First-principles data

We ran MACE-MPA-0 (machine-learned potential) on a C-for-N substitution in NbZrN₂ (P6̄m2) (1 in every 18 substituted) and found that its substitution energy is 1.49 eV.
We ran PBEsol on As substituting for S (next to 2 Mo and 1 Re) in MoReS2Te2 (Imm2) (1 in 8) and found that its substitution energy is 1.46 eV.
We ran SevenNet-l3i5 (machine-learned potential) on a C-for-P substitution (next to 1 B) in Al₃B₂P₂As₃ (R3m) (1 in every 6 substituted) and found that its substitution energy is 1.04 eV.
When a Hf-for-Ti substitution in Ti₂PbC (P6₃/mmc) (1 in every 16 substituted) is calculated with LDA (remark: doubtful: it includes the strain energy of another functional's geometry), the substitution energy is 0.05 eV.
We ran PBE on a Zn-for-Ga substitution in LiPtGa₂ (Fm3̄m) (1 in every 16 substituted) (remark: doubtful: it includes the strain energy of another functional's geometry) and found that its substitution energy is -0.14 eV.
We ran SevenNet-0 (machine-learned potential) on a P-for-Se substitution (3-fold site) in Ir₃Te₄Se₄ (P1̄) (1 in every 12 substituted) and found that its substitution energy is -0.18 eV.
We ran r2SCAN+rVV10 on a P-for-S substitution (site 3 of 3) in ordered SnS₁.₅Se₀.₅ (Imm2) (1 in every 12 substituted) (remark: doubtful: it includes the strain energy of another functional's geometry) and found that its substitution energy is 2.33 eV.
When Ca substituting for Cs in CsCdF3 (R-3m) (under +3% of biaxial strain in the (111) plane (on the ordered crystal's own axes), 1 in 8) is calculated with revPBE (remark: doubtful: it includes the strain energy of another functional's geometry), the substitution energy is -0.18 eV.
We ran MACE-MPA-0 (machine-learned potential) on an As-for-Te substitution (next to 3 Mo) in ordered W₀.₅Mo₀.₅Te₂ (P6̄m2) (1 in every 16 substituted) (remark: doubtful: it includes the strain energy of another functional's geometry) and found that its substitution energy is 0.72 eV.
We ran PBE+D3(BJ) on an O-for-Cl substitution (next to 3 Mo) in WMoP₂Cl₂ (P3m1) (1 in every 8 substituted) and found that its substitution energy is -1.39 eV.
When a Sb-for-C substitution in FeCSe₃ (R3̄c) (1 in every 6 substituted) is calculated with PBEsol, the substitution energy is -1.02 eV.
When a Sn-for-Sb substitution (next to 3 Al and 1 In) in In₄AlP₃Sb₂ (Cm) (1 in every 6 substituted) is calculated with PBEsol, the substitution energy is 0.99 eV.
When a substitutional B impurity in c-silicon (1 in every 54 substituted) is calculated with PET-OMat-S (machine-learned potential), the substitution energy is 0.51 eV.
We ran PET-MAD-S 1.6 (machine-learned potential) on a Bi-for-Os substitution in Ba₂LiOsO₆ (Fm3̄m) (1 in every 4 substituted) and found that its substitution energy is 2.33 eV.
When Fe substituting for Pb in PbCdTe2 (R-3m) (1 in 7) is calculated with r²SCAN (remark: doubtful: it includes the strain energy of another functional's geometry), the substitution energy is 2.00 eV.
We ran PBEsol on a vanadium-for-Ta substitution in tantalum phosphide (TaP) (I4₁md) (1 in every 18 substituted) and found that its substitution energy is 0.45 eV.
We ran PW91 on As substituting for P in GaP (R-3m) (under +0.75% of biaxial strain in the (0001) plane, 1 in 14) and found that its substitution energy is 0.28 eV.
When an Y-for-Ce substitution in CeLaRu₄ (F4̄3m) (1 in every 4 substituted) is calculated with PET-OMat-S (machine-learned potential), the substitution energy is 0.06 eV.
We ran MACE-MPA-0 (machine-learned potential) on Al substituting for Si (7-fold site) in TiNiSi4 (R-3m) (1 in 16) and found that its substitution energy is 0.40 eV.
We ran r²SCAN on a Ga-for-Sn substitution in ordered Sn₀.₂₅Si₀.₇₅ (P3m1) (1 in every 9 substituted) and found that its substitution energy is -0.41 eV.
We ran LDA on a substitutional N impurity in cubic diamond (carbon) (1 in every 54 substituted) (remark: doubtful: it includes the strain energy of another functional's geometry) and found that its substitution energy is 3.49 eV.
We ran vdW-DF-cx on Al substituting for Ge in Ti4Si3Ge (Fmmm) (1 in 4) (remark: doubtful: it includes the strain energy of another functional's geometry) and found that its substitution energy is 0.05 eV.
We ran vdW-DF-cx on Cd substituting for Al in LaYAl2O6 (R32) (1 in 8) (remark: doubtful: it includes the strain energy of another functional's geometry) and found that its substitution energy is 8.33 eV.
We ran PBEsol on a F-for-O substitution in karelianite (vanadium(III) oxide) (1 in every 24 substituted) and found that its substitution energy is 0.86 eV.
We ran PBE+D3(BJ) on an As-for-Ge substitution (site 2 of 6) in ordered Si₀.₅Ge₀.₅ (P3m1) (1 in every 18 substituted) and found that its substitution energy is 0.62 eV.
We ran r²SCAN on an In-for-Pd substitution (site 1 of 2) in Pd₃Ni₄Ge₄Si (Fmm2) (1 in every 6 substituted) and found that its substitution energy is 1.29 eV.
We ran SCAN on a Nb-for-W substitution in TaWS₄ (P6̄m2) (1 in every 4 substituted) (remark: doubtful: it includes the strain energy of another functional's geometry) and found that its substitution energy is -1.07 eV.
We ran vdW-DF-C09 on a Zn-for-Ga substitution in Ga₂S₂Te (I4₁md) (1 in every 12 substituted) (remark: doubtful: it includes the strain energy of another functional's geometry) and found that its substitution energy is 1.06 eV.
When a Si-for-Sb substitution (next to 1 Ga and 3 In) in In₂Ga₃As₃Sb₂ (P1) (1 in every 6 substituted) is calculated with LDA (remark: doubtful: it includes the strain energy of another functional's geometry), the substitution energy is 0.61 eV.
When a Ga-for-Si substitution (site 2 of 3) in ordered Ge₁.₅Si₁.₅C (P3m1) (1 in every 12 substituted) is calculated with PBEsol, the substitution energy is -0.80 eV.
When a Ti-for-In substitution in delafossite copper indium oxide (1 in every 7 substituted) is calculated with PBEsol (remark: doubtful: it includes the strain energy of another functional's geometry), the substitution energy is -2.97 eV.
When a Sn-for-Ga substitution in In₂GaSb₃ (Cm) (1 in every 5 substituted) is calculated with r²SCAN (remark: doubtful), the substitution energy is 0.64 eV.